DFT results

According to RPBE, the O–vacancy complex in Co [Fm$\bar{3}$m] (FM order, CN(O–Co) = 5, incl. E$_{f}$(vacancy), O$_{2}$(g) reference) (remark: not checked against measurements) has a solution energy E$_{sol}$ excluding zero-point energy of 0.87 eV and a ZPE-corrected solution energy of 0.90 eV.
At the RPBE//rev-vdW-DF2 level, the elementary step CH$_{3}$CCH* + * → CH$_{3}$CC* + H* on tetragonal MoSi$_{2}$(112) with Si termination shows a forward barrier E$_{a}$,fwd, referenced to the adsorbed reactant of 0.97 eV and a transition-state energy referenced to the vapour-phase reactant of -0.30 eV.
According to RPBE, a regular Hf-O bond near the interface of HfO2 on Si(001) (1.7 Å into the amorphous HfO2 from interface 1, the upper (001) face of Si against HfO2, total charge 0, reaction: among the atoms of Hf-O + H2, a step that breaks Si-O and H-H and forms Si-H, O-Hf and O-H) (remark: one path at one site in one model; an end point may not be fully relaxed; the path dips below its start; not checked against measurements) has a ΔE = E$_{final}$ − E$_{initial}$ of 1.32 eV.
According to rev-vdW-DF2//r2SCAN+rVV10, InMe3 adsorbed on chlorinated monoclinic HfO2(-111), with 2.3 terminal Cl and 6.9 bridging Cl per nm² (coverage 0.76 per nm², reacted: split into InCH3 (unbound) and C2H6 (unbound), 2 In-C bonds opened and 1 C-C bond formed) (remark: not checked against measurements; other products may be lower) has an energy of reactive adsorption from the gas phase, negative for exothermic adsorption of -0.78 eV.